Calculated properties

formula & space group & case & theory & remark & result \\
\hline
single Sb atom on freestanding graphene with a divacancy reconstructed into three pentagons and three heptagons & - & where it lands & r2SCAN+rVV10 & this method missed its lab check & absolute out-of-plane displacement from the sheet mid-plane 2.42 angstrom \\
amorphous 4:2:3 indium-gallium-zinc oxide & - & O atom (bonded to 2 In, 1 Ga and 1 Zn; 2.57 Å from the defect) at an O vacancy (charge +2; the missing O was bonded to 2 In and 2 Zn; nearest metals In at 2.2 Å, Zn at 2.3 Å, Zn at 2.4 Å, In at 2.5 Å and In at 3.4 Å) & LAK on r2SCAN geometries & such values missed their lab check; a learned potential made the glass & NQCC C_Q for ¹⁷O 3.35 MHz \\
loss of one H atom from adsorbed PH₂ to the surface, forming PH* and H*, on Si-terminated Mo₃Si(110) & - & - & RPBE//rev-vdW-DF2 & not checked against measurements & energy change of the surface reaction, each species adsorbed on its own -0.22 eV \\
bare (101̄0) surface of GaN & - & etch step *Ga + *NH2 + HF(g) → *Ga-F + NH3(g) (HF turning NH2 into NH3; once the site has reacted with 2 HF), 0.99 nm² cell & r2SCAN+rVV10 & charges from the smooth valence density & net Bader charge on the N atom involved in the reaction at the transition state -1.50 e; net Bader charge on the F atom involved in the reaction at the transition state -0.75 e; net Bader charge on the H atom involved in the reaction at the transition state 0.61 e \\
free-standing HfO₂ slab (parent phase: antipolar orthorhombic Pbca, orientation: (211), cation layers: 4) & - & indexed on a 10.0 × 5.2 × 5.0 Å cell, bare & r2SCAN+rVV10 & not checked against measurements & mean QTAIM charge of the cations in cation plane 1 from the surface (top and bottom averaged) 2.63 e; mean QTAIM charge of the cations in cation plane 2 from the surface (top and bottom averaged) 2.66 e \\
a-InGaO (In:Ga = 1:5) & - & In atom (neighbours O at 2.06, 2.07, 2.11, 2.15 and 2.23 Å; nearest metal Ga at 3.08 Å; 3.52 Å from the defect) at an O vacancy (charge +1; the missing O was bonded to 4 Ga; nearest metals Ga at 1.9 Å, Ga at 2.2 Å, Ga at 2.3 Å, Ga at 2.4 Å and Ga at 3.5 Å) & LAK on r2SCAN geometries & not checked against measurements; a learned potential made the glass; it may ionize in a larger cell; the isotropic part lacks core polarization; this form is never the stable one in HSE06 & isotropic hyperfine constant A_iso of ¹¹⁵In 91.0 MHz; weakest principal hyperfine coupling to the indium-115 nucleus 91.0 MHz; ¹¹⁵In hyperfine coupling tensor principal component (intermediate in magnitude) 91.0 MHz; largest-magnitude principal value of the ¹¹⁵In hyperfine tensor 92.0 MHz \\
gaseous TeCl(SMe) & - & name: chloro(methanethiolato)tellurium & binary-encounter-Bethe (BEB) theory on Hartree-Fock orbitals with an ωB97M-V threshold & not checked against measurements & maximum of the total ionization cross section σ_ion(E) for electron collisions 14.5 Å²; E(σ_max) for electron-impact ionization 62 eV \\
H-covered Si(001)-2×1 & - & reaction AsH3(g) + H* → AsH2* + H2(g) (exchange with a surface group; the two bonds swap partners) at a surface Si atom, 2.36 nm² cell & transition-state theory on rev-vdW-DF2//r2SCAN+rVV10 & not checked against measurements & log₁₀ of the rate of crossing the barrier from the gas, per free site, in s⁻¹, at p = 1 Torr and T = 400 °C -9.9; log₁₀ of the rate of crossing the barrier from the gas, per free site, in s⁻¹, at p = 1 Torr and T = 600 °C -6.9; log₁₀ of the rate of crossing the barrier from the gas, per free site, in s⁻¹, at p = 1 Torr and T = 800 °C -5.0; log₁₀ of the rate of crossing the barrier from the gas, per free site, in s⁻¹, at p = 1 Torr and T = 1000 °C -3.6 \\
sulfur–technetium neutral-atom pair in isolation & - & lowest electronic state found, the interaction energy over the bare nuclei's repulsion & scalar-relativistic r2SCAN & not checked against measurements & ratio of the interatomic potential to the unscreened nuclear Coulomb repulsion at 0.6 Å 0.0441; ratio of the interatomic potential to the unscreened nuclear Coulomb repulsion at 0.7 Å 0.0314; ratio of the interatomic potential to the unscreened nuclear Coulomb repulsion at 0.8 Å 0.0224 \\
the gas-phase ion-pair formation e⁻ + AsH(OMe) → AsH⁻ + OCH3⁺ (rearranged) + e⁻ & - & - & r2SCAN-D4//ωB97X-D3(BJ) & not checked against measurements & reaction threshold energy from thermochemistry at 0 K 9.04 eV \\
monoclinic P21/c ZrO₂ with 3.12% cation-site Pb doping and 1.56% of O sites vacant for charge compensation & - & stress-free, one quasi-random Zr31PbO63 cell & r2SCAN+rVV10 & - & mean net Bader charge of Pb 1.37 e; mean net Bader charge of Zr 2.68 e; mean net Bader charge of O -1.34 e \\
one chlorine atom incorporated on the nickel sublattice of NiSi at 0.5 Å below the Ni/Si-terminated (111) face & - & axes b < a < c, Cl relaxes off the site & RPBE on rescaled rev-vdW-DF2 geometries & the same calculation in rev-vdW-DF2 missed its lab check on pure metals; metastable, as the impurity lies lower away from the site & E_sub (Cl from HCl(g) − ½ H₂(g), Ni to FM bulk Ni) 0.92 eV \\
amorphous 4:1:1 indium-gallium-zinc oxide & - & Zn atom (bonded to 5 O; to 6 O without the defect; 3.80 Å from the defect) at an O vacancy (charge 0; the missing O was bonded to 4 In; nearest metals In at 1.7 Å, In at 1.9 Å, In at 2.4 Å, In at 2.7 Å and In at 3.5 Å) & DFT-r2SCAN & such values missed their lab check; a learned potential made the glass & ⁶⁷Zn NQCC (C_Q) 14.1 MHz; asymmetry ηQ of the quadrupole coupling tensor 0.48 \\
4H-carborundum & - & P_C–V_C, 4H polytype, charge -1, on the C site with 4 Si at 1.88 to 1.90 Å, atom: C with 4 Si at 1.84 to 2.29 Å, 3.0 Å from the defect & PBEsol ΔSCF on r2SCAN geometries & such values missed their lab check & carbon 1s core-electron binding energy minus its value at the same site in the defect-free lattice -1.06 eV; C 1s BE shift referenced to the mean over C sites in the pristine host -1.08 eV \\
interstitial H near the interface of amorphous HfO2 on amorphous InGaZnO4 & - & 1.3 Å into the amorphous HfO2 from interface 1, bonded to 1 O at charge +1, bonded to 2 Hf at charge -1, Fermi level at the VBM of amorphous InGaZnO4, against H2 molecules & DFT-HSE06 & one site in one model; not checked against measurements & E^f (q = +1) -3.35 eV \\
YAG (yttrium aluminium garnet) & Ia3̄d & Ni_Al, on the 16a site with 6 O neighbours at a mean 1.92 Å, in the growth that favours it most, with chemical potentials relative to the elements of -1.31 eV for Ni and -6.84 eV for Al & r2SCAN with HSE06 band edges & not checked against measurements & formation energy (charge +1, Fermi level at VBM) -1.31 eV; formation energy (charge 0, Fermi level at VBM) 0.77 eV; formation energy (charge -1, Fermi level at VBM) 3.35 eV; formation energy with the Fermi level at midgap 0.23 eV \\
clean W(110) & - & reaction BuCHCH2 → C6H11* + H* (by C-H scission; BuCHCH2 = 1-hexene), 1.13 nm² cell & rev-vdW-DF2//r2SCAN+rVV10 & r2SCAN+rVV10 missed its lab check on barriers & transition-state energy relative to the adsorbed state 0.28 eV; TS energy relative to separated reactants -1.81 eV \\
solid C12H27S3Sb (SMILES CC(C)(C)[S][Sb]([S]C(C)(C)C)[S]C(C)(C)C) & - & molecular crystal, space group P63, 2 formula units per primitive cell, an ordered model of a disordered crystal & r2SCAN+rVV10//rev-vdW-DF2 & the same calculation in rev-vdW-DF2 missed its lab check on differences between like compounds & energy of sublimation in the static-lattice approximation 124.8 kJ/mol; sublimation enthalpy at 298 K from the static energy with a −2RT correction 119.8 kJ/mol \\
atomic F adsorbate on the Pt(111) slab & - & 2.1 F atoms/nm², most stable site & rev-vdW-DF2 & - & vibrational wavenumber of F in the frozen host (lowest of its three modes) 78 1/cm; middle of three vibrational eigenfrequencies with only the F atom free to move 84 1/cm; F vibrational frequency (highest of three modes, frozen lattice) 488 1/cm \\
O vacancy near the interface of m-HfO₂(001) on a-SiO₂ & - & 1.5 Å into the monoclinic HfO2 from interface 1, at a site bonded to 3 Hf & DFT-HSE06 & one site in one model; shallow levels aren't counted & thermodynamically stable charge state at EF = E_VBM of monoclinic HfO₂ 2 e; thermodynamically stable charge q with EF at EC of monoclinic HfO₂ -1 e \\
clean Ru(0001) & - & surface Ru atom (bonded to 9 Ru, and to C and Ru of the adsorbate; 0.1 Å above the adsorbate-free surface's top heavy atom; one of 2 alike) beside intact adsorbed (2,4-dimethylpentadienyl)(ethylcyclopentadienyl)ruthenium, coverage 0.99 per nm² & r2SCAN on r2SCAN+rVV10 geometries & partly dissociated, with a bond stretched by over 18% & initial-state Bader charge of Ru (no core hole) 0.06 e; net Bader charge of the core-ionized ruthenium atom, core-hole charge included -0.25 e \\
gaseous GeF4(PMe3) & - & name: tetrafluoro(trimethylphosphine)germanium & ωB97M-V without VV10//ωB97X-D3(BJ) & not checked against measurements & α_iso (static, electronic) 13.6 Å3 \\
cleavage of the ZrCl₃–O₂CH bond in gas-phase ZrCl₃(O₂CH) & - & - & PBE0-D3(BJ)//ωB97X-D3(BJ) & not checked against measurements & BDE(0 K) 5.07 eV \\
monoclinic gallium sesquioxide & - & P_Ga, on the 4i site with 4 O neighbours at a mean 1.85 Å, with the pure elements as reservoirs & r2SCAN with HSE06 band edges & not checked against measurements & formation energy with the Fermi level at midgap -1.74 eV; stable charge state q at midgap EF 2 e \\